## Ge3C (P2/m), (001) plane strained biaxially by +2.4%
DFT (r2SCAN) results
density of states within about 0.2 eV of the Fermi level: 0.141 states/eV per atom
energy relative to the unstrained cell: 11.64 meV/atom
mean in-plane stress, positive in tension: 4.285 GPa

## simple cubic silicon
DFT (PBEsol) results
density of states within about 0.2 eV of the Fermi level: 0.424 states/eV per atom
mean Fermi velocity: 13.19 10⁵ m/s

## indium nitride (InN) (P-6m2)
AM05 results
density of states within about 0.2 eV of the Fermi level: 0.233 states/eV per atom
mean Fermi velocity: 3.843 10⁵ m/s
energy relative to the wurtzite structure: 506.9 meV/atom

## ordered TiGe0.5Si0.5 (P4/mmm)
DFT (PBE) results
density of states within about 0.2 eV of the Fermi level: 0.613 states/eV per atom
mean Fermi velocity: 3.782 10⁵ m/s